Simulation summary

* La3Sb3N in No. 12: r2SCAN+rVV10 density of states at the Fermi level 0.29 per eV per atom